* LaYAgCu [No. 216], (110)-oriented surface, film thickness 7.6 Å: DFT (r2SCAN) mean nearest-neighbor separation 3.002 Å, distance between the top and bottom atomic planes of the slab 5.384 Å, shortest interatomic distance d_min 2.831 Å
* PdCd [P4/mmm], (110) surface, 6.4 Å film: DFT (r2SCAN) mean nearest-neighbor separation 2.781 Å, distance between the top and bottom atomic planes of the slab 4.541 Å, shortest interatomic distance d_min 2.723 Å
* Bi2O2Se [C2/c], (001) surface, 11.5 Å film: hybrid DFT (HSE06) mean nearest-neighbor separation 2.231 Å, distance between the top and bottom atomic planes of the slab 10.87 Å, shortest interatomic distance d_min 2.067 Å
* cadmium diarsenide [No. 14], (001)-oriented surface, film thickness 8.2 Å: DFT (r2SCAN) mean nearest-neighbor separation 2.464 Å, distance between the top and bottom atomic planes of the slab 6.810 Å, shortest interatomic distance d_min 2.392 Å
* Hf4MoPd3 [No. 123], (110)-oriented surface, film thickness 4.6 Å: DFT (r2SCAN) mean nearest-neighbor separation 2.650 Å, distance between the top and bottom atomic planes of the slab 2.346 Å, shortest interatomic distance d_min 2.625 Å
* U2PtC2 [No. 139], (110)-oriented surface, film thickness 9.8 Å: DFT-PBEsol mean nearest-neighbor separation 2.155 Å, distance between the top and bottom atomic planes of the slab 7.392 Å, shortest interatomic distance d_min 2.079 Å
* CaScSe2 [No. 123], (110)-oriented surface, film thickness 5.6 Å: DFT (r2SCAN) mean nearest-neighbor separation 2.760 Å, distance between the top and bottom atomic planes of the slab 3.104 Å, shortest interatomic distance d_min 2.674 Å
* ScRh3 [No. 221], (311)-oriented surface, film thickness 4.7 Å: DFT (r2SCAN) mean nearest-neighbor separation 2.550 Å, distance between the top and bottom atomic planes of the slab 3.586 Å, shortest interatomic distance d_min 2.506 Å
* BaSn2Te3 [No. 2], (010)-oriented surface, film thickness 14.0 Å: DFT-PBEsol mean nearest-neighbor separation 3.000 Å, distance between the top and bottom atomic planes of the slab 12.44 Å, shortest interatomic distance d_min 2.744 Å
* ordered W0.5Mo0.5Ge0.5Si1.5 [No. 63], (010)-oriented surface, film thickness 7.9 Å: DFT (r2SCAN) mean nearest-neighbor separation 2.537 Å, distance between the top and bottom atomic planes of the slab 7.010 Å, shortest interatomic distance d_min 2.438 Å
* NbW [No. 65], (010)-oriented surface, film thickness 6.8 Å: DFT (r2SCAN) mean nearest-neighbor separation 2.747 Å, distance between the top and bottom atomic planes of the slab 4.669 Å, shortest interatomic distance d_min 2.696 Å
* dihafnium nitride [No. 58], (001)-oriented surface, film thickness 8.0 Å: DFT (r2SCAN) mean nearest-neighbor separation 2.157 Å, distance between the top and bottom atomic planes of the slab 6.274 Å, shortest interatomic distance d_min 2.060 Å
* Ti3In [No. 221], (111)-oriented surface, film thickness 7.1 Å: DFT (r2SCAN) mean nearest-neighbor separation 2.871 Å, distance between the top and bottom atomic planes of the slab 5.146 Å, shortest interatomic distance d_min 2.852 Å
* IrAsTe, (010) film, about 12 Å thick, with S for the outermost Te: DFT-PBEsol mean nearest-neighbor separation 2.445 Å, thickness t measured between outermost atomic centres 10.04 Å, distance from a substituent to the closest unsubstituted atom of the slab 2.389 Å
* VSb3Se8 [No. 166], two-dimensional crystal, 2 monolayers: r2SCAN+D3(BJ) mean nearest-neighbor separation 2.623 Å, thickness t measured between outermost atomic centres 9.517 Å, mean layer spacing 6.166 Å
* orthorhombic indium tungstate, (100)-oriented surface, film thickness 13.5 Å: hybrid DFT (HSE06) mean nearest-neighbor separation 1.799 Å, distance between the top and bottom atomic planes of the slab 13.31 Å, shortest interatomic distance d_min 1.700 Å
* SrAl2As2 [No. 194], (11-20)-oriented surface, film thickness 4.0 Å: DFT (r2SCAN) mean nearest-neighbor separation 2.516 Å, distance between the top and bottom atomic planes of the slab 2.239 Å, shortest interatomic distance d_min 2.390 Å
* TiCo2Al2, (100)-oriented film, thickness ~11 Å, Cu replacing the outermost Al atoms: DFT-PBEsol mean nearest-neighbor separation 2.400 Å, thickness t measured between outermost atomic centres 9.980 Å, distance from a substituent to the closest unsubstituted atom of the slab 2.456 Å
* namansilite (NaMnSi2O6), (110)-oriented surface, film thickness 12.6 Å: DFT (r2SCAN) mean nearest-neighbor separation 1.715 Å, distance between the top and bottom atomic planes of the slab 12.16 Å, shortest interatomic distance d_min 1.604 Å
* VW2 [No. 139], (001)-oriented surface, film thickness 13.9 Å: DFT (r2SCAN) mean nearest-neighbor separation 2.631 Å, distance between the top and bottom atomic planes of the slab 11.99 Å, shortest interatomic distance d_min 2.567 Å
* TaRuRhGe, (100)-oriented film, thickness ~8 Å, Pt replacing the outermost Rh atoms: DFT-PBEsol mean nearest-neighbor separation 2.603 Å, thickness t measured between outermost atomic centres 6.307 Å, distance from a substituent to the closest unsubstituted atom of the slab 2.667 Å
* In2GaPSb2 [No. 119], (100)-oriented surface, film thickness 8.7 Å: DFT (r2SCAN) mean nearest-neighbor separation 2.605 Å, distance between the top and bottom atomic planes of the slab 7.255 Å, shortest interatomic distance d_min 2.520 Å
* Hf3Ru2Pd [No. 123], (110)-oriented surface, film thickness 9.0 Å: DFT (r2SCAN) mean nearest-neighbor separation 2.710 Å, distance between the top and bottom atomic planes of the slab 6.942 Å, shortest interatomic distance d_min 2.602 Å
* TiSTe [R-3m], sheet, 1 layer: r2SCAN+D3(BJ) mean nearest-neighbor separation 2.530 Å, thickness t measured between outermost atomic centres 3.079 Å, a-axis length 3.590 Å
* ordered Mg0.4Cd0.6S [No. 119], (100)-oriented surface, film thickness 4.1 Å: hybrid DFT (HSE06) mean nearest-neighbor separation 2.405 Å, distance between the top and bottom atomic planes of the slab 2.493 Å, shortest interatomic distance d_min 2.365 Å
* Zr3TaS8 [No. 166], two-dimensional crystal, 1-layer slab: r2SCAN+D3(BJ) mean nearest-neighbor separation 2.508 Å, thickness t measured between outermost atomic centres 2.972 Å, a-axis length 7.187 Å
* Mn2ZrWO8 [No. 65], (010)-oriented surface, film thickness 10.5 Å: hybrid DFT (HSE06) (remark: not the ground state) mean nearest-neighbor separation 1.914 Å, distance between the top and bottom atomic planes of the slab 9.561 Å, shortest interatomic distance d_min 1.798 Å
* Au2Ag8In [C2/m], (001) surface, 12.5 Å film: DFT (r2SCAN) mean nearest-neighbor separation 2.838 Å, distance between the top and bottom atomic planes of the slab 11.74 Å, shortest interatomic distance d_min 2.798 Å
* FeCoPBr [No. 25], two-dimensional crystal, 1-layer slab: rev-vdW-DF2 mean nearest-neighbor separation 2.201 Å, thickness t measured between outermost atomic centres 2.681 Å, a-axis length 3.566 Å, unit-cell parameter b 3.704 Å
* PtAuAg2 [No. 187], (11-20)-oriented surface, film thickness 5.6 Å: DFT (r2SCAN) mean nearest-neighbor separation 2.710 Å, distance between the top and bottom atomic planes of the slab 4.288 Å, shortest interatomic distance d_min 2.586 Å
* InSbSSe2 [P3m1], sheet, 3 layers: r2SCAN+D3(BJ) mean nearest-neighbor separation 2.730 Å, thickness t measured between outermost atomic centres 25.23 Å, mean layer spacing 9.431 Å
* CuAl2AsSe2 [No. 119], (100)-oriented surface, film thickness 3.9 Å: DFT (r2SCAN) mean nearest-neighbor separation 2.359 Å, distance between the top and bottom atomic planes of the slab 4.324 Å, shortest interatomic distance d_min 2.330 Å